DFT results

Crystal & Space group & System & Method & Remark & Result \\
\hline
Pca2_1 HfO$_{2}$ (101) slab in vacuum (8 cation layers) & - & polar axis c, with 1 × (F⁻ added on the positive face and H⁺ added on the negative face) per 36 Å² cell & r2SCAN+rVV10 & not checked against measurements & ⟨d$_{bond}$⟩ in cation layer 1 from the P+ face 2.061 Å; ⟨d$_{bond}$⟩ in cation layer 2 from the P+ face 2.153 Å; ⟨d$_{bond}$⟩ in cation layer 3 from the P+ face 2.141 Å; ⟨d$_{bond}$⟩ in cation layer 4 from the P+ face 2.133 Å; ⟨d$_{bond}$⟩ in cation layer 5 from the P+ face 2.132 Å; ⟨d$_{bond}$⟩ in cation layer 6 from the P+ face 2.130 Å \\
substitutional N on the O site in amorphous Ga-Zn-O (Ga:Zn = 1:2) & - & at an O site originally bonded to Ga at 1.87 Å, Zn at 1.99 Å, Zn at 2.20 Å, Zn at 2.21 Å & HSE06 & a learned potential made the glass; not checked against measurements, and a related check on crystals missed; the RPA puts such levels lower in energy; one site in one model & (+/-) CTL below the CBM 1.45 eV \\
rutile TiO2 & - & (100) film at 0% biaxial strain, space group I212121, the ideal rutile cell's axes & PBEsol & the same calculation in r2SCAN+rVV10 missed its lab check; its symmetry isn't settled; r2SCAN+rVV10 missed a lab check of how strain shifts anatase's soft mode; undoped rutile TiO2 comes out much too soft & frequency of the a-polarised soft phonon 103 cm^-1; b-axis soft-mode frequency 103 cm^-1; frequency of the c-polarised soft phonon 73 cm^-1; soft-mode dielectric strength normalised to the sum over all polar phonons (E ∥ a) 0.38; relative contribution of the soft mode to the lattice dielectric constant along b 0.61; fractional soft-mode contribution to ε$_{ion}$ along c 0.99 \\
the reaction cyclo[CH2CH2CH2CH2CH2]* → cyclo[CH2CH2CH2CH2CH]* + H* on Si-terminated Mo3Si(110) & - & - & r2SCAN+rVV10//rev-vdW-DF2 & not checked against measurements & reaction energy relative to isolated adsorbed species, without coadsorbate interactions 0.10 eV \\
third transition state in the aqueous cleavage of the Si-Si bond of Si(OH)3-SiH2OH (a cluster model of silicon) by HF & - & 3 further explicit waters, etchant at 1 mol/L, associative path; at this point: 2 H transfers & ωB97M-V/SMD//B3LYP-D4 & - & intrinsic atomic orbital (IAO) charge on the Si center 1.97 e; intrinsic atomic orbital (IAO) charge of the departing silicon 0.40 e \\
H + IrCl(CO)$_{3}$ → HCl + Ir(CO)$_{3}$ (abstraction, gas phase) & - & - & ωB97X-D3(BJ) & - & length of the reacting Ir–Cl bond in the first reactant 2.33 Å; MBO(Ir–Cl) for the reacting bond in the first reactant 0.75; Ir partial charge in the first reactant (Hirshfeld scheme) 0.00 e \\
CuAu-I Ga$_{0.5}$Al$_{0.5}$As & - & Ta$_{\mathrm{Al}}$, an ordered alloy & DD-RSH-CAM & - & nearest-neighbour Ta–As distance, charge state +2 2.48 Å; Ta dopant offset from the lattice site at q = +2 0.03 Å; nearest-neighbour Ta–As distance, charge state +1 2.50 Å; Ta dopant offset from the lattice site at q = +1 0.03 Å; nearest-neighbour Ta–As distance, charge state 0 2.52 Å; Ta dopant offset from the lattice site at q = 0 0.01 Å \\
p(2×2) asymmetric-dimer reconstruction of clean Si(100) & - & Cl atom (bonded to Si of the surface) of reacted TaCl5 (split into Cl4Ta (on Si) and Cl (on Si)), coverage 0.85 per nm² & PBEsol ΔSCF on r2SCAN+rVV10 geometries & not checked against measurements; other products may be lower & ΔE$_{B}$(Cl 2p3/2) vs. the mean for inequivalent Ta-bound Cl in TaCl$_{5}$(g) -2.05 eV \\
loss of a C atom from CCHCHCH(C)O* to the Ru(10$\bar{1}$1) surface, leaving CCHCHCHO* + C* & - & - & RPBE//rev-vdW-DF2 & - & activation energy from the adsorbed reactant 0.59 eV \\
gas-phase ligand-exchange reaction SiH$_{2}$Cl$_{2}$ + Zn(C$_{2}$H$_{5}$)$_{2}$ → SiHCl$_{2}$CH$_{2}$CH$_{3}$ + ZnH(C$_{2}$H$_{5}$) & - & - & transition-state theory with Eckart tunneling on PBE0-D3(BJ)//ωB97X-D3(BJ) & not checked against measurements & log10 of the high-pressure-limit rate constant (cm³ molecule⁻¹ s⁻¹) at 100 °C -28.3; log10 of the high-pressure-limit rate constant (cm³ molecule⁻¹ s⁻¹) at 200 °C -25.6; log10 of the high-pressure-limit rate constant (cm³ molecule⁻¹ s⁻¹) at 300 °C -23.8; log10 of the high-pressure-limit rate constant (cm³ molecule⁻¹ s⁻¹) at 400 °C -22.5 \\
electron-impact fragmentation of C$_{3}$F$_{3}$ gas into the positive ion CF$_{2}$⁺ and the negative ion C$_{2}$F⁻ & - & parent molecule: trifluoropropargyl radical & B2GP-PLYP-D3(BJ)//ωB97X-D3(BJ) & not checked against measurements & thermochemical threshold at 0 K 12.13 eV \\
gas-phase dissociative ionization e⁻ + SiMe3(OH) → SiMe2(OH) + CH3⁺ + 2 e⁻ & - & - & ωB97M-V//ωB97X-D3(BJ) & not checked against measurements & thermochemical threshold at 0 K 13.79 eV \\
fluorine substituting for oxygen in amorphous InGaZnO$_{4}$ & - & at an O site originally bonded to Ga at 1.83 Å, Zn at 1.93 Å, Zn at 1.96 Å & HISS & a learned potential made the glass; not checked against measurements; one site in one model; the ion has left its site, so it's more like an interstitial near a neutral vacancy & (+/-) CTL below the CBM -0.53 eV \\
amorphous Al$_{2}$O$_{3}$ surface bearing 7.2 OH groups per nm² & - & (cyclopentadienyl)indium adsorbed, 1.11 nm² cell, gas at 10 Pa & transition-state theory on optB88-vdW//r2SCAN+rVV10 & not checked against measurements; one patch of a glass that a learned potential made; the adsorbed molecule has a nearly broken bond; the slab has a lower form & log10(equilibrium coverage) of the molecularly adsorbed species at 250 °C, as a fraction of sites and with reactions neglected -2.9 \\
clean (001) surface of C54-type TiSi$_{2}$ & - & reaction Ru(chd)(CO)3 → Ru(CO)3* + chd* (with further changes of bonds; Ru(chd)(CO)3 = tricarbonyl(1,3-cyclohexadiene)ruthenium), 1.57 nm² cell & optB88-vdW//r2SCAN+rVV10 & not checked against measurements; other bonds change too; the slab has a lower form & reaction energy from the separated reactants to the adsorbed products -2.63 eV \\
clean TiN(100) surface & - & surface Ti atom (bonded to 5 N, and to Cl of the adsorbate; level with the adsorbate-free surface's top heavy atom; one of 4 alike) beside intact adsorbed MoCl5, coverage 0.86 per nm² & PBEsol ΔSCF on r2SCAN+rVV10 geometries & its lab check passed, but had no case like this; may be in another magnetic state & ΔBE(Ti 2p3/2) vs. the substrate peak 0.08 eV \\
vapor-phase oxidative addition (OA) step PtCl2(CO)2 + NH3 → PtH(NH2)Cl2(CO)2 & - & - & PW6B95-D3(BJ)//ωB97X-D3(BJ) & the same calculation in ωB97M-V missed its lab check on transition metals' reaction enthalpies & 298 K reaction enthalpy 174.8 kJ/mol \\
AlN(10-10), with one NH2 on each top Al and one H on each top N & - & band of the N-H stretch of weakly hydrogen-bonded NH bonded to three Al (one mode per cell) at the reacting site after the step N-H* + SiMe3(NMe2) → N-SiMe3* + HNMe2, 0.9 nm² cell & rev-vdW-DF2 & the product may have lower forms & harm. freq. 3274 cm^-1 \\
alpha-quartz O$_{2}$Si & - & Cu$_{\mathrm{i}}$-N$_{\mathrm{O}}$, charge -1, spin 1/2, about C1 symmetry, nucleus: Cu with 1 N at 1.90 Å, 1 Si at 2.31 Å and 1 O at 2.36 Å, part of the defect and with the most spin & r2SCAN on HSE06 geometries & transition-metal guests' couplings missed their lab check; this charge is never the stable one & ⁶³Cu isotropic hyperfine constant 2450 MHz; ⁶³Cu anisotropic hyperfine constant b (A∥ = a + 2b) 45.1 MHz \\
the gas-phase ion-pair formation e⁻ + HfCl4(PH3) → HfCl3(PH3)⁺ + Cl⁻ + e⁻ & - & - & r2SCAN-D4//ωB97X-D3(BJ) & not checked against measurements & thermochemical threshold at 0 K 7.63 eV \\
cubic O$_{3}$Y$_{2}$ & No. 206 & Si$_{\mathrm{O}}$ & r²SCAN & this charge state isn't settled & nearest-neighbour Si–O distance, charge state +6 1.63 Å; Si dopant offset from the lattice site at q = +6 2.36 Å; nearest-neighbour Si–O distance, charge state +5 1.63 Å; Si dopant offset from the lattice site at q = +5 2.41 Å; nearest-neighbour Si–O distance, charge state +4 1.68 Å; Si dopant offset from the lattice site at q = +4 2.35 Å \\
reaction MoH2Cp2* → MoH2(Cp)* + (Cp)* on Si-terminated hexagonal MoSi2(10-11) & - & - & optB88-vdW//rev-vdW-DF2 & the same calculation in rev-vdW-DF2 missed its lab check; DFT didn't follow the whole path & activation energy from the adsorbed reactant 1.22 eV; transition-state energy referenced to the vapour-phase reactant -0.13 eV \\
gas-phase reaction Mo(NtBu)2(StBu)2 + SiH4 → Mo(NtBu)2H(StBu) + SiH3(StBu) & - & - & transition-state theory on PBE0-D3(BJ) & not checked against measurements & lg(k′/s⁻¹) at 200 °C and 100 Pa coreactant partial pressure, pseudo-first-order -6.6; lg(k′/s⁻¹) at 300 °C and 100 Pa coreactant partial pressure, pseudo-first-order -5.0; lg(k′/s⁻¹) at 400 °C and 100 Pa coreactant partial pressure, pseudo-first-order -3.9 \\
alpha-Si3N4 & P31c & Se on N's site, on the 6c site with 3 Si neighbours at a mean 1.73 Å & G0W0 from r2SCAN + r2SCAN relaxation energies & a charge may not be stable; the host's gap may be too narrow; not converged with the cell's size; not checked against measurements & (-/2-) CTL above the VBM 5.53 eV \\
silylation channel of the gas-phase VOCl$_{3}$ + SiH$_{4}$ reaction leading to VO(SiH$_{3}$)Cl$_{2}$ + HCl & - & - & transition-state theory with Eckart tunneling on r2SCAN-D4//ωB97X-D3(BJ) & not checked against measurements & log10 of the high-pressure-limit rate constant (cm³ molecule⁻¹ s⁻¹) at 100 °C -34.6; log10 of the high-pressure-limit rate constant (cm³ molecule⁻¹ s⁻¹) at 200 °C -30.0; log10 of the high-pressure-limit rate constant (cm³ molecule⁻¹ s⁻¹) at 300 °C -26.9; log10 of the high-pressure-limit rate constant (cm³ molecule⁻¹ s⁻¹) at 400 °C -24.6 \\
substitutional F on the O site in amorphous In-Ga-O (In:Ga = 1:1) & - & at an O site originally bonded to In at 2.05 Å, In at 2.06 Å, In at 2.09 Å, Fermi level at the conduction band minimum, against ½F2 and ½O2 & r²SCAN & a learned potential made the glass; not checked against measurements; one site in one model; the ion has left its site, so it's more like an interstitial near a neutral vacancy & E$_{form}$, charge state -1 0.48 eV \\
single Cu adatom at an Sn-substituted B-type step of Cu(111), with every second edge atom replaced by Sn & - & - & transition-state theory on RPBE with r2SCAN+rVV10's prefactor & the same calculation in r2SCAN+rVV10 missed its lab check on barriers; the adatom is metastable, as it's lower once it enters or rearranges the surface; the added element's arrangement is assumed; the prefactor is assumed, and may be tenfold off & exchange-mediated step-descent rate per path, 25 °C 6.6e+10 s⁻¹ \\
clean molybdenum (110) surface & - & reaction MoO2Cl2 → MoO2Cl* + Cl* at a full inhibitor layer of hexafluoroacetylacetone (enol) (bound by Hhfac → C5HO2F6* + ½ H2; 2.6 per nm²), 1.54 nm² cell & r2SCAN+rVV10 & not checked against measurements; other bonds change too & reaction energy from the separated reactants to the adsorbed products -3.09 eV \\
gas-phase DEA channel GaBr$_{3}$(thf) + e⁻ → Br⁻ + GaBr$_{2}$(thf) & - & thf: tetrahydrofuran & ωB97M-V//ωB97X-D3(BJ) & not checked against measurements & thermochemical threshold at 0 K 0.53 eV \\
isolated system of one neutral argon atom and one neutral silver atom & - & lowest electronic state found, relative to the separate atoms & scalar-relativistic CCSD(T) & not checked against measurements & interaction energy at a separation of 2.2 Å 1.107 eV; interaction energy at a separation of 2.4 Å 0.557 eV; interaction energy at a separation of 2.6 Å 0.286 eV; interaction energy at a separation of 2.8 Å 0.146 eV; interaction energy at a separation of 3 Å 0.070 eV \\
the aqueous cleavage of the Zr-O bond of Zr(OH)3-OZr(OH)3 (a cluster model of ZrO2) by two HF & - & 3 further explicit waters, etchant at 1 mol/L, its parts already together, a path on which the metal first binds the new group & r2SCAN-D4/SMD//B3LYP-D4 & this method missed its lab check; the change with temperature is unreliable; the metal has fewer neighbors than in many solids, so may react far more easily than its film; the metal may hold too few waters; ωB97M-V's barriers on metals are below measured ones; forms with a further bridge, which can be much lower, were left out & log10(k$_{Eyring}$/s⁻¹) per bond at 80 °C with 1 mol/L pre-associated etchant 6.0 \\
Zn in place of one Rh atom 4.5 Å below the stepped Rh(211) surface & - & - & rev-vdW-DF2 & this method missed its lab check on pure metals & reaction energy ΔE for host + Zn(s) → Zn-substituted host + Rh(s) -0.30 eV \\